Simulation summary

formula & symmetry & system & method & remark & result \\
\hline
Zn$_2$GeSiAs$_4$ & I$\bar{4}$2m & holes & r2SCAN with spin–orbit coupling & The undoped crystal's own electrons and holes change the coefficient by 10 μV/K or more up to 10¹⁹ per cm³ at 300 K, up to 10²⁰ at 600 K and up to 10²⁰ at 900 K, and the second set's often at heavier doping and lower temperature too. Those values, of which some even have their sign reversed, hang on the overlap, and on giving electrons and holes the same relaxation time. r2SCAN can close a real gap. HSE06 gives these bands a gap of 0.35 eV & maximum PF/τ at 300 K with a Seebeck coefficient of at least 100 μV/K in magnitude 7.5 ×10¹⁰ W/(m K² s); maximum PF/τ at 600 K with a Seebeck coefficient of at least 100 μV/K in magnitude 29 ×10¹⁰ W/(m K² s) \\
AgBi$_5$Te$_8$ & F$\bar{4}$3m & - & r2SCAN+rVV10 & - & average vibrational frequency of the silver atoms 70 cm^-1; average vibrational frequency of the bismuth atoms 68 cm^-1; average vibrational frequency of the tellurium atoms 87 cm^-1 \\